| formula | system | theory | remark | result |
|---|---|---|---|---|
| a-HfO2 (6.7 OH/nm²) | reaction [C2H5O]* + Hf(MeCp)2Me(OMe) → Me* + [C2H5O]Hf(MeCp)2(OMe) (Hf(MeCp)2Me(OMe) = methoxo(methyl)bis(methylcyclopentadienyl)hafnium) at a full inhibitor layer of ethanol (bound by EtOH + OH* → C2H5O* + H2O; 5.9 per nm²), less one molecule per cell,, surface cell area 1.19 nm², p = 10 Pa | transition-state theory on HSE06-D3(BJ)//r2SCAN+rVV10 | not checked against measurements; from a constrained structure, not a true saddle; one patch of a glass that a learned potential made; with estimated vibrations | lg(r_net / s⁻¹) per site, competing pathways excluded, T = 150 °C -26.9; lg(r_net / s⁻¹) per site, competing pathways excluded, T = 250 °C -22.5; lg(r_net / s⁻¹) per site, competing pathways excluded, T = 350 °C -19.6 |
| bare TiSi2 (C54) (001) | reaction C4H10O3P* + H2O → BuPO3H2 + OH* at a full inhibitor layer of butylphosphonic acid (bound by BuPO3H2 → PC4H10O3* + H*; 3.8 per nm²), surface cell area 1.57 nm², p = 10 Pa | transition-state theory on optB88-vdW//r2SCAN+rVV10 | r2SCAN+rVV10 missed its lab check on layers' densities and losses; includes a rearrangement of the surface; the loss may only thin the layer; the saddle may be that of another motion; the slab has a lower form | lg(r_net / s⁻¹) per site, competing pathways excluded, T = 150 °C -26.6; lg(r_net / s⁻¹) per site, competing pathways excluded, T = 250 °C -19.8; lg(r_net / s⁻¹) per site, competing pathways excluded, T = 350 °C -15.2; lg(r_net / s⁻¹) per site, competing pathways excluded, T = 450 °C -11.9 |
| clean W(110) surface | reaction Mo(NtBu)2(NMe2)2 → Mo(NtBu)(NMe2)2* + NtBu* (Mo(NtBu)2(NMe2)2 = bis(tert-butylimido)bis(dimethylamido)molybdenum) at a full inhibitor layer of butanethiol (bound by BuSH → C4H9S* + ½ H2; 6.1 per nm²), less one molecule per cell,, surface cell area 1.48 nm², p = 10 Pa | transition-state theory on r2SCAN+rVV10 | not checked against measurements; a surface atom is drawn up, over an unknown barrier; from a constrained structure, not a true saddle; its electronic state is in doubt; the final products' energy is unknown; the reference layer relaxed to a lower form; with estimated vibrations | lg(r_net / s⁻¹) per site, competing pathways excluded, T = 150 °C -87.7; lg(r_net / s⁻¹) per site, competing pathways excluded, T = 250 °C -72.2; lg(r_net / s⁻¹) per site, competing pathways excluded, T = 350 °C -61.7 |
| a-SiO2 (4.1 OH/nm²) | reaction O-H* + MoCl5 → O-MoCl4* + HCl at a full inhibitor layer of (dimethylamino)dimethyl(3,3,3-trifluoropropyl)silane (bound by SiMe2(C2H4CF3)(NMe2) + H* → SiC5H10F3* + C2H7N; 2.1 per nm²), surface cell area 1.45 nm², p = 10 Pa | transition-state theory on optB88-vdW//r2SCAN+rVV10 | not checked against measurements; an unconfirmed saddle; one patch of a glass that a learned potential made; the slab has a lower form; with estimated vibrations | lg(r_net / s⁻¹) per site, competing pathways excluded, T = 250 °C -4.4; lg(r_net / s⁻¹) per site, competing pathways excluded, T = 400 °C -3.6; lg(r_net / s⁻¹) per site, competing pathways excluded, T = 550 °C -3.0 |